Simulation summary

Calculations on bcc Mo Σ3(111)[11̄0] STGB (interstitial B at the boundary) (one B atom per 0.17 nm² of boundary, pulled along its normal at 0 K with the lateral lattice held, 30-site bicrystal 4.5 Å across at its narrowest with boundaries 14 Å apart, strain counted from the clean bicrystal's length, tension positive) with DFT (r2SCAN) yield a stress along the loading direction at 0% strain of -11.6 GPa, a stress along the loading direction at 3% strain of 2.0 GPa, a stress along the loading direction at 6% strain of 13.0 GPa, a stress along the loading direction at 9% strain of 21.5 GPa, a stress along the loading direction at 12% strain of 27.0 GPa and a stress along the loading direction at 15% strain of 30.9 GPa.